crystal	symmetry	theory	result
monoclinic Zr₈Co₂Pd	C2/m	r²SCAN	nearest neighbours (Zr–Co) 2.37 Å; nearest neighbours (Zr–Pd) 2.79 Å
monoclinic KBiCuCl₅	C2/c	r2SCAN+rVV10	nearest neighbours (Cu–Cl) 2.29 Å; nearest neighbours (Bi–Cl) 2.70 Å; nearest neighbours (K–Cl) 3.07 Å